Computed values

Formula	Space group	System	Theory	Remark	Result
3C-SiC	F-43m	+1% biaxial strain in the (110) plane	AM05	-	strain-induced change in total energy 3.509 meV per atom; average in-plane normal stress (+ tensile, − compressive) 5.445 GPa
pyrite-type zinc peroxide	-	biaxially strained by +2% in the (001) plane	AM05	-	strain-induced change in total energy 5.897 meV per atom; average in-plane normal stress (+ tensile, − compressive) 4.650 GPa
tetragonal hafnium oxide	-	biaxially strained by +3% in the (110) plane	DFT (r2SCAN)	-	strain-induced change in total energy 23.88 meV per atom; average in-plane normal stress (+ tensile, − compressive) 11.20 GPa
CsCaP	No. 129	biaxially strained by -0.5% in the (001) plane	r2SCAN+D4	-	strain-induced change in total energy 0.257 meV per atom; average in-plane normal stress (+ tensile, − compressive) -0.239 GPa
Mg2SiO4 (magnesium orthosilicate)	No. 227	biaxially strained by +3% in the (110) plane	DFT (r2SCAN)	-	strain-induced change in total energy 20.64 meV per atom; average in-plane normal stress (+ tensile, − compressive) 11.28 GPa
4H-ZnS	P63mc	-1% uniaxial strain along [0001]	BEEF-vdW	-	strain-induced change in total energy 0.813 meV per atom; uniaxial tensile stress (negative in compression) -1.146 GPa
CsLaTe2	R3m	+2.4% uniaxial strain along [11-20], other dimensions held	DFT (PBEsol)	-	strain-induced change in total energy 2.628 meV per atom; uniaxial tensile stress (negative in compression) 0.968 GPa
HfTiRuPtSb2	No. 9	+0.8% uniaxial deformation along [010]	DFT (r2SCAN)	-	strain-induced change in total energy 0.708 meV per atom; uniaxial tensile stress (negative in compression) 1.408 GPa
Al3B2As5	No. 44	(100)-plane biaxial strain: +3%, cell clamped out of plane	DFT (PBEsol)	-	strain-induced change in total energy 23.63 meV per atom; average in-plane normal stress (+ tensile, − compressive) 6.294 GPa
SrAsH	No. 11	(010)-plane biaxial strain: +1.6%, cell clamped out of plane	DFT (r2SCAN)	-	strain-induced change in total energy 2.901 meV per atom; average in-plane normal stress (+ tensile, − compressive) 1.236 GPa
Zn5S4Te	P3m1	-3% uniaxial strain along [1-100]	DFT (PBEsol)	-	strain-induced change in total energy 5.049 meV per atom; uniaxial tensile stress (negative in compression) -2.503 GPa
Hf2ZrTiO8	Cmm2	+2.4% biaxial strain in the (001) plane	r2SCAN+rVV10	-	strain-induced change in total energy 15.88 meV per atom; average in-plane normal stress (+ tensile, − compressive) 8.526 GPa
cubic Mn2RuSn	No. 216	biaxially strained by -0.5% in the (111) plane	SevenNet-l3i5 (machine-learned potential)	-	strain-induced change in total energy 0.226 meV per atom; average in-plane normal stress (+ tensile, − compressive) -0.470 GPa
RbLi2SbBr6	No. 148	(0001)-plane biaxial strain: +1.6%, cell clamped out of plane	mBEEF	-	strain-induced change in total energy 3.575 meV per atom; average in-plane normal stress (+ tensile, − compressive) 0.869 GPa
ordered Ga0.8Al0.2P0.2As0.8	No. 160	biaxially strained by -0.75% in the (0001) plane	PET-OMat-S+D3(BJ) (machine-learned potential)	-	strain-induced change in total energy 1.250 meV per atom; average in-plane normal stress (+ tensile, − compressive) -1.207 GPa
ordered Mg0.5Zn0.5S	No. 160	(0001)-plane biaxial strain: -4.5%, cell clamped out of plane	TM	-	strain-induced change in total energy 48.01 meV per atom; average in-plane normal stress (+ tensile, − compressive) -8.789 GPa
V3Al	No. 123	(100)-plane biaxial strain: -2.4%, cell clamped out of plane	MACE-MPA-0 (machine-learned potential)	-	strain-induced change in total energy 17.39 meV per atom; average in-plane normal stress (+ tensile, − compressive) -9.096 GPa
corundum-type In2O3	R-3c	-0.75% biaxial strain in the (11-20) plane	PET-OMAD-S+D3(BJ) (machine-learned potential)	-	strain-induced change in total energy 1.034 meV per atom; average in-plane normal stress (+ tensile, − compressive) -1.786 GPa
ordered Mg0.25Cd0.75Se0.25Te0.75	No. 25	+1% uniaxial deformation along [010]	DFT (PBEsol)	-	strain-induced change in total energy 0.396 meV per atom; uniaxial tensile stress (negative in compression) 0.395 GPa
ordered Ge0.25Si0.75	No. 59	(001)-plane biaxial strain: +3%, cell clamped out of plane	DFT (PBEsol)	-	strain-induced change in total energy 22.20 meV per atom; average in-plane normal stress (+ tensile, − compressive) 5.394 GPa
BiSbSTeSe	No. 8	biaxially strained by +2% in the (100) plane	rVV10	-	strain-induced change in total energy 5.078 meV per atom; average in-plane normal stress (+ tensile, − compressive) 1.293 GPa
NaAgYInI6	R3	-2% biaxial strain in the (0001) plane	DFT (PBEsol)	-	strain-induced change in total energy 1.764 meV per atom; average in-plane normal stress (+ tensile, − compressive) -0.372 GPa
In4Al3As2Sb5	No. 160	+3% uniaxial deformation along [0001]	DFT (r2SCAN)	-	strain-induced change in total energy 7.602 meV per atom; uniaxial tensile stress (negative in compression) 2.631 GPa
SrAg6F8	R-3	-1.5% uniaxial strain along [1-100]	DFT (r2SCAN)	doubtful: the cell may not be fully relaxed	strain-induced change in total energy 0.146 meV per atom; uniaxial tensile stress (negative in compression) -0.115 GPa